Simulation summary

Within LDA on r²SCAN+rVV10 geometries, a shorted capacitor of tetragonal (P4mm) BaTiO3 (001) between SrO-ended SrRuO3(001) electrodes (17 cation planes thick, ending in TiO2, cubic perovskite SrRuO3 strained to fit the film, abrupt single-domain model, with Hf in place of all the outermost cations at its top interface) (remark: not checked against measurements; a band edge may be pinned at the Fermi level; such voltages were far off in lab checks, mostly with the wrong sign) is found to have a built-in voltage V_bi (top minus bottom electron barrier, D = 0) of -0.08 V.
Within PBE0-D3(BJ)//ωB97X-D3(BJ), the gas-phase dissociative ionization e⁻ + In(allyl)Me2 → InMe2⁺ + allyl + 2 e⁻ (remark: not checked against measurements) is found to have a thermochemical threshold E_th(0 K) of 7.76 eV.
A Ga atom (bonded to 4 O; 3.16 Å from the defect) at interstitial H (charge -1; as a hydroxyl; nearest metals Ga at 2.5 Å, Ga at 2.7 Å, In at 2.8 Å, Ga at 3.2 Å and Zn at 3.2 Å) in InGaZnO4 with an amorphous structure was studied in r2SCAN (remark: not checked against measurements; a learned potential made the glass; it may ionize in a larger cell; metals trap two of the electrons, and in HSE06 such forms are almost never as stable as charge +1; includes a lasting rearrangement of the glass; without the cell's charged background, about 0.2 eV higher per unit of positive charge; with the core hole its sign may differ), where its initial-state Ga 1s binding energy relative to the average for gallium in the defect-free film equals 0.05 eV and its Ga 1s binding energy shift without final-state effects, relative to the same atom in the absence of the defect equals 0.13 eV.
an individual copper atom adsorbed on Ta(110) with 1/4 ML of copper embedded in the first atomic layer was studied in RPBE (remark: not checked against measurements; the added element's arrangement is assumed), where its lowest hopping diffusion barrier equals 0.364 eV.
2L PtS2 with antiparallel AbC-AcB stacking order (under a vertical pressure of 4 GPa, sites lettered from the bottom, anions in capitals) was studied in rev-vdW-DF2 (remark: not checked against measurements), where its VBM relative to the vacuum level above equals -5.744 eV and its E_C − E_vac,top equals -4.892 eV.
An O atom (bonded to 4 In at 2.06 to 2.18 Å) in In2O3 with an amorphous structure (defect-free, quenched sample 2) was studied in LAK on r²SCAN geometries (remark: such values missed their lab check; a learned potential made the glass), where its NQCC C_Q for ¹⁷O equals 1.48 MHz.
F on O's site next to a vacancy of La in hexagonal La2O3 (P-3m1) (charge -2, on the O site with 4 La at 2.37 to 2.45 Å, atom: F with 3 La at 2.47 to 2.50 Å and 3 O at 2.81 to 3.07 Å, part of the defect) was studied in r²SCAN ΔSCF (remark: such values missed their lab check, which had only other elements), where its ΔE_B(F 1s) relative to F_O (q = +1) equals -0.85 eV, its initial-state contribution to the F 1s core-level shift relative to substitutional F on the O site in charge state +1 equals -0.97 eV and its final-state contribution to the F 1s core-level shift relative to F on the O site in charge state +1 equals 0.12 eV.
Within PBEsol, wurtzite Al0.75Sc0.25N with 12.5% Y on the cation sublattice (stress-free, one quasi-random Al30Sc12Y6N48 cell, uniform polarization reversal through the layered hexagonal structure) (remark: the same calculation in r2SCAN+rVV10 missed its lab check; real films switch at far lower fields) is found to have an ideal coercive field from the steepest point of the switching energy profile, forward of 11.2 MV/cm and a backward intrinsic coercive field (maximum-slope estimate from the switching path) of 11.3 MV/cm.
Within B3LYP-D4/C-PCM, the second intermediate in the aqueous cleavage of the Si-N bond of Si(NH2)3-NHBH2 (a cluster model of SiBN) by HF with H3O⁺ (3 further explicit waters, etchant at 1 mol/L, its parts already together, associative path; at this point: adduct) is found to have an internuclear distance of the scissile Si–N bond to the leaving group of 1.756 angstrom, a silicon–oxygen distance in the new bond of 1.670 angstrom and a new bond–leaving group bond angle of 116 deg.
Within r²SCAN ΔSCF on r²SCAN+rVV10 geometries, an N atom (in C6H19BHfN3O2; bonded to 2 C and Hf; one of 3 alike) of the adsorbed product of the step B-O-H* + Hf(NMe2)4 → B-O-Hf(NMe2)3* + HNMe2 (earlier: BCl3 binds at O-H and loses Cl as HCl, then H2O replaces the grafted group's Cl with OH, releasing HCl (twice)) on hydroxylated α-cristobalite SiO2(101) (single silanols, 4.9 OH/nm²) (coverage 0.61 per nm²) (remark: its lab check passed, but had no case like this; the product may have lower forms) is found to have a N 1s binding energy (referenced to the vacuum level of the adsorbate-free surface, calibrated to one measured line) of 402.93 eV.
Within optB88-vdW//rev-vdW-DF2, SiF3CH3 on the Si-terminated (111) surface of CoSi2 (remark: the same calculation in rev-vdW-DF2 missed its lab check on binding energies) is found to have a harmonic ΔG_ads at 200 °C, 10 Pa of 0.77 eV, a harmonic ΔG_ads at 300 °C, 10 Pa of 0.99 eV and a harmonic ΔG_ads at 400 °C, 10 Pa of 1.21 eV.
InGaZnO4 (R3m) containing 1.4×10²¹ cm⁻³ of W_Ga defects (11.1% of Ga sites) (crystal with Ga and Zn in separate layers, periodic array of neutral dopants, at the undoped r2SCAN lattice, site symmetry m, no spin-orbit coupling) was studied in LAK on r²SCAN geometries (remark: the same calculation in HSE06 missed its lab check; another form is close in energy, and other methods may prefer it), where its free-carrier optical mass for light polarised along c (rigid-band host, equal electron concentration) equals 0.518 m₀ and its m_opt,⊥c (undoped host, RBA, matched electron concentration) equals 0.444 m₀.
Within r2SCAN, an O atom (bonded to 4 Zn; 3.66 Å from the defect) at an O vacancy (charge 0; the missing O was bonded to 1 In, 1 Ga and 1 Zn; nearest metals In at 1.9 Å, Zn at 2.0 Å, Ga at 2.0 Å, Zn at 3.2 Å and Zn at 3.3 Å) in non-crystalline In–Ga–Zn oxide with [In]:[Ga]:[Zn] = 1:1:4 (remark: such values missed their lab check; a learned potential made the glass; it may ionize in a larger cell) is found to have a NQCC C_Q for ¹⁷O of 2.30 MHz and a η (EFG) of 0.10.
Within r²SCAN+rVV10//rev-vdW-DF2, the balanced reaction RhF6(g) + 3 Al(CH3)3(g) ⟶ Rh(s) + 6 CH3(g) + 3 Al(CH3)F2(g) (remark: this method missed its lab check, putting depositions too far uphill) is found to have a ΔE_el for the reaction of -5.84 eV, a free energy change of the reaction at 200 °C, 1 bar of each gas of -9.81 eV, a free energy change of the reaction at 300 °C, 1 bar of each gas of -10.53 eV and a free energy change of the reaction at 400 °C, 1 bar of each gas of -11.23 eV.
Within transition-state theory on ωB97M-V//r²SCAN+rVV10, the reaction H* + H* → H2(g) (recombinative desorption) at the two atoms of one dimer (Ga-H and P-H) on GaP (001) (2x4 mixed-dimer reconstruction, otherwise clean) (2.36 nm² cell) (remark: r2SCAN+rVV10 missed its lab check on barriers; a higher saddle may lie on the way; the surface rearranged as it relaxed) is found to have a log k (base 10, s⁻¹), 400 °C of 1.3, a log k (base 10, s⁻¹), 550 °C of 3.5 and a log k (base 10, s⁻¹), 700 °C of 5.0.
HF/AcOH-induced Si–Ge scission in Si(GeH3)(OH)2-GeH3 (a cluster mimicking SiGe) in aqueous medium (3 further explicit waters, etchant at 1 mol/L, its parts already together, associative path) was studied in r²SCAN-D4/SMD//B3LYP-D4 (remark: this method missed its lab check), where its ΔG(separated reactants → product complex) at 25 °C equals -92.9 kJ mol⁻¹.
HfRuSi (Ima2) (r2SCAN structure, axes c < a < b) was studied in r²SCAN with spin–orbit coupling + Boltzmann transport with a constant mean free path (remark: the same calculation in r2SCAN missed its lab check; so anisotropic that a polycrystal's value can lie far from the mean), where its 295 K ordinary Hall coeff. (low field, B along a, − for electrons, + for holes) equals 13.8 ×10⁻¹⁰ m³/C, its low-field Hall coefficient R_0 for H ∥ b at T = 295 K equals 4.19 ×10⁻¹⁰ m³/C, its low-field ordinary R_H (295 K, H ∥ c) equals -0.822 ×10⁻¹⁰ m³/C and its ordinary ⟨R_H⟩ (295 K, B → 0, orientation average) equals 5.71 ×10⁻¹⁰ m³/C.
Within HSE06, silicon replacing lead in tetragonal perovskite PbTiO3 (remark: a lower state may be missing) is found to have a 0–0 transition energy for hole capture starting from charge state +1 of 2.54 eV, a relaxation energy for hole capture in charge state +1 of 1.83 eV, an average phonon energy for hole capture in charge state +1 of 60 meV, a lower limit on the Huang–Rhys factor for hole capture by a center of charge +1 of 30.7 and a classical hole capture barrier (q = +1) of 0.07 eV.
Within transition-state theory on r²SCAN+rVV10, the reaction MoO2Cl2 → MoO2Cl* + Cl* at a full inhibitor layer of butanal (bound by butanal → C4H7O* + ½ H2; 4.0 per nm²), less one molecule per cell, on clean (110) facet of W (1.48 nm² cell, gas at 10 Pa) (remark: not checked against measurements; an unconfirmed saddle; the product can fall back, so it assumes a further step that takes 1 s; with estimated vibrations) is found to have a log10(r_net / s⁻¹) per site at 250 °C, competing reactions neglected of -0.3, a log10(r_net / s⁻¹) per site at 400 °C, competing reactions neglected of -0.2 and a log10(r_net / s⁻¹) per site at 550 °C, competing reactions neglected of -0.2.
Within ωB97X-D3(BJ), the activated complex in the gas-phase protolytic reaction Zn(C2H5)2 + HN(CH3)2 → Zn(N(CH3)2)(C2H5) + C2H6 (singlet path) is found to have a distance between the Zn and C atoms of the bond being broken of 2.28 angstrom, a Zn–C Mayer BO (bond being broken) of 0.45, a distance between the H and N atoms of the bond being broken of 1.31 angstrom, a H–N Mayer BO (bond being broken) of 0.37, a r_Zn–N (forming bond) of 2.01 angstrom and a Mayer bond order of the forming Zn-N bond of 0.49.
One impact of a neutral 6.8 eV Xe atom on bare Pt(111) (incident at 45° from the normal, on a line that passes 1.09 Å from Pt at the top and 1.00 Å from Pt at the top, slab at 0 K) was studied in r²SCAN molecular dynamics (remark: not checked against measurements; one trajectory, not a mean), where its number of broken bonds remaining in the slab equals 0.00.
Interstitial Ti in 3R-MoS2 (R3m) was studied in r²SCAN+rVV10 with HSE06 band edges (remark: a lower state may be missing), where its max. stable charge state q equals 2 e.
The reaction MoOCl3* + H2 → MoHOCl2* + HCl on amorphous HfO2 with 6.7 OH per nm², carrying the product of MoOCl4 → MoOCl3* + Cl* (1.19 nm² cell, gas at 10 Pa) was studied in transition-state theory on optB88-vdW//r²SCAN+rVV10 (remark: not checked against measurements; a lower path may exist; one patch of a glass that a learned potential made; other bonds change too; the precursor's own reaction is doubtful; the reference surface relaxed to a lower form), where its log10 k_r (reverse reaction, k_r in s⁻¹) at 250 °C equals 7.5.
(Sc + W)-doped rutile TiO2 (8-f.u. cell, Ti sites substituted with 2 Sc and 1 W) (lowest arrangement found, stress-free, space group Imm2, the ideal rutile cell's axes a ≤ b) was studied in PBEsol on r²SCAN+rVV10 geometries (remark: this method missed its lab check), where its aa component of the electronic dielectric tensor equals 6.30, its ion-clamped dielectric constant along b equals 6.30 and its clamped-ion dielectric constant in the c direction equals 7.25.